At the LDA level, the (11-20) surface of HfSi2 (P6222) (10.6 Å film) (remark: doubtful: it includes the strain energy of another functional's geometry) shows a surface energy of 2.10 J/m2. At the PET-OMat-S (machine-learned potential) level, the (110) surface of Nb4N5 (I4/m) (9.7 Å film) shows a surface energy of 1.95 J/m2. At the PET-OMat-S (machine-learned potential) level, the (010) surface of Y2CoMnO6 (P21/c) (11.1 Å film) shows a surface energy of 1.18 J/m2. According to r2SCAN, the (001) surface of Cs2PuO2Cl4 (C2/m) (11.8 Å film) (remark: doubtful: it includes the strain energy of another functional's geometry) has a surface energy of -0.03 J/m2.